{"formula": "monoclinic TiMo3S5Se3", "sg": "Cm", "case": "point defect Sb_{Se} (site 2 of 3), 1 in 6", "xc": "r²SCAN+rVV10", "density of states within about 0.4 eV of the Fermi level [states/eV per atom]": 0.485}